Simulation summary

According to DFT-HSE06, Ag5In3 (Amm2) has a volume of 19.6 Å³ per atom.
At the HSE12s level, a neutral In monovacancy (V_In) (site 2 of 2) in In3La9C2 (P-3m1) (supercell of 28 atoms) shows a density of states within about 0.4 eV of the Fermi level of 0.731 states/eV per atom.
At the DFT-HSE06 level, Fe substituting for Mn (site 1 of 2) in Mn4AuC2As (P-6m2) (1 in 16) shows a density of states within about 0.4 eV of the Fermi level of 0.346 states/eV per atom, a spin polarisation near the Fermi level of -14.53 %, a net spin moment of the cell of 46.33 μB and a largest spin moment on one atom of 3.182 μB.
According to HISS, YbFeGe (C2/m) has a density of states within about 0.2 eV of the Fermi level of 0.365 states/eV per atom, a spin polarisation near the Fermi level of 6.26 % and a largest spin moment on one atom of 2.955 μB.